DFT results

Experimentally, FeSb2 (Pnnm) has a density of 8.27 g/cm³ (seinajokite, marcasite type).
Q: What does r2SCAN+rVV10 give for FeSb2 (Pnnm)?
A: The mass density is 7.99 g/cm^3, the E_coh per atom is 3.43 eV atom⁻¹ and the N(E_F) is 0.384 per eV per atom.